Simulation summary

| formula | space group | method | Li-site Vzz [×10²¹ V/m²] |
|---|---|---|---|
| Li2Mg6Au | P-3m1, trigonal | DFT (r2SCAN) | 0.00 |